GFN1-xTB (tight binding) predicts that trigonal In6As3SbP2 (space group P31m) (-1% uniaxial strain parallel to [0001]) has an energy relative to the unstrained structure of 0.673 meV/atom and a σ (uniaxial, tension positive) of -0.733 GPa.

MACE-MPA-0 (machine-learned potential) gives monoclinic MgCd2ZnO4 (space group Cm) (ε = -2.25% along [100], all other strain components zero) an energy relative to the unstrained structure of 3.628 meV/atom and a σ (uniaxial, tension positive) of -3.573 GPa.

revPBE gives a sheet of SnSb2S2Te2 (+1% biaxial strain in its plane) an energy relative to the unstrained structure of 1.074 meV/atom and an average in-plane stress σ2D (+ tensile, − compressive) of 0.866 N/m.

LDA gives orthorhombic Na2MgSe2 (space group Ibam) (-1.2% uniaxial strain parallel to [001]) an energy relative to the unstrained structure of 0.381 meV/atom and a σ (uniaxial, tension positive) of -0.429 GPa.

MACE-MPA-0 (machine-learned potential) predicts that cubic MnSe2 (space group Pa-3) (+3% (001) biaxial strain, out-of-plane dimension fixed) (remark: not the ground state) has an energy relative to the unstrained structure of 12.63 meV/atom and a mean in-plane stress σ∥ (positive = tensile) of 3.192 GPa.

PBEsol gives rhombohedral Cd4S2SeTe (space group R3m) (+2% (0001) biaxial strain, out-of-plane dimension fixed) an energy relative to the unstrained structure of 7.009 meV/atom and a mean in-plane stress σ∥ (positive = tensile) of 2.178 GPa.

MACE-MPA-0 (machine-learned potential) gives a sheet of FeI2 (in-plane εxx = εyy = +0.5%) (remark: not the ground state) an energy relative to the unstrained structure of 0.287 meV/atom and an average in-plane stress σ2D (+ tensile, − compressive) of 0.192 N/m.

PBE predicts that trigonal InSc2N3 (space group P-3m1) (+1.6% (0001) biaxial strain, out-of-plane dimension fixed) has an energy relative to the unstrained structure of 8.236 meV/atom and a mean in-plane stress σ∥ (positive = tensile) of 7.181 GPa.

MACE-MPA-0 (machine-learned potential) gives delafossite AgTaN2 (+2% (0001) biaxial strain, out-of-plane dimension fixed) an energy relative to the unstrained structure of 13.08 meV/atom and a mean in-plane stress σ∥ (positive = tensile) of 7.063 GPa.

r²SCAN predicts that a sheet of WTe2 (in-plane εxx = εyy = +1%) has an energy relative to the unstrained structure of 2.468 meV/atom and an average in-plane stress σ2D (+ tensile, − compressive) of 1.096 N/m.

PET-OMAD-S (machine-learned potential) gives hexagonal ZrN (space group P63/mmc) (under biaxial strain of +0.8% in the (0001) plane) an energy relative to the unstrained structure of 2.295 meV/atom and a mean in-plane stress σ∥ (positive = tensile) of 3.913 GPa.

MACE-MPA-0 (machine-learned potential) gives double perovskite Ba2MgWO6 (-3% uniaxial strain parallel to [001]) an energy relative to the unstrained structure of 5.895 meV/atom and a σ (uniaxial, tension positive) of -4.737 GPa.

SevenNet-l3i5 (machine-learned potential) predicts that NiAs-type MnSe (space group P63/mmc) (under biaxial strain of +1% in the (0001) plane) has an energy relative to the unstrained structure of 1.401 meV/atom and a mean in-plane stress σ∥ (positive = tensile) of 1.170 GPa.

r²SCAN predicts that Cu2InGaO4 (space group C2/m) (+2% uniaxial strain along [001]) has an energy relative to the unstrained structure of 2.711 meV/atom and a σ (uniaxial, tension positive) of 3.519 GPa.

MACE-MPA-0 (machine-learned potential) predicts that Zr4Co7Ge6 (space group Im-3m) (+0.5% uniaxial strain along [001]) has an energy relative to the unstrained structure of 0.234 meV/atom and a σ (uniaxial, tension positive) of 1.040 GPa.

PBE+D3(BJ) gives WMoS3Te (space group P3m1) (-3% biaxial strain in the (0001) plane) an energy relative to the unstrained structure of 29.78 meV/atom and a mean in-plane stress σ∥ (positive = tensile) of -8.738 GPa.

PET-OMat-S (machine-learned potential) predicts that Nb4VN5 (space group P-6m2) (-2% biaxial strain in the (0001) plane) has an energy relative to the unstrained structure of 18.86 meV/atom and a mean in-plane stress σ∥ (positive = tensile) of -14.74 GPa.

PBEsol gives hexagonal LaZn5 (space group P6/mmm) (under biaxial strain of -0.8% in the (0001) plane) (remark: doubtful) an energy relative to the unstrained structure of 1.268 meV/atom.

PET-OMat-S (machine-learned potential) predicts that trigonal Nb3Mn8Al (space group P3m1) (-3% (0001) biaxial strain, out-of-plane dimension fixed) has an energy relative to the unstrained structure of 36.55 meV/atom and a mean in-plane stress σ∥ (positive = tensile) of -16.58 GPa.

PET-OMat-S (machine-learned potential) predicts that tetragonal K2Ag2SeTe (space group P4mm) (under biaxial strain of +1% in the (001) plane) has an energy relative to the unstrained structure of 0.734 meV/atom and a mean in-plane stress σ∥ (positive = tensile) of 0.395 GPa.

PET-OMAD-S (machine-learned potential) gives hexagonal HfZr2N3 (space group P-6m2) (+1% (0001) biaxial strain, out-of-plane dimension fixed) an energy relative to the unstrained structure of 4.116 meV/atom and a mean in-plane stress σ∥ (positive = tensile) of 5.546 GPa.

LDA predicts that rhombohedral Pb4SSeTe2 (space group R3m) (under biaxial strain of +3% in the (0001) plane) has an energy relative to the unstrained structure of 11.31 meV/atom and a mean in-plane stress σ∥ (positive = tensile) of 2.052 GPa.

MACE-MPA-0 (machine-learned potential) predicts that orthorhombic FeCoNi2 (space group Pmm2) (+0.5% uniaxial strain parallel to [001]) has an energy relative to the unstrained structure of 0.188 meV/atom and a σ (uniaxial, tension positive) of 1.068 GPa.

SevenNet-0 (machine-learned potential) gives cubic Li3In (space group Fm-3m) (ε = +3% along [110], all other strain components zero) an energy relative to the unstrained structure of 2.058 meV/atom and a σ (uniaxial, tension positive) of 1.213 GPa.